P substituting for N at the 180° domain wall on (10-10) in wurtzite AlN, IDB* (zigzag) domain wall, total defect charge q = 0, one per 185 Å² of wall area | r2SCAN+rVV10 | shortest bond distance around P at the energetically preferred domain-wall site 2.18 Å | Bader atomic charge of P in the minimum-energy configuration at the domain wall -2.37 e | shortest P bond length in the preferred domain 2.18 Å | Bader charge on P in the energetically favored domain -2.37 e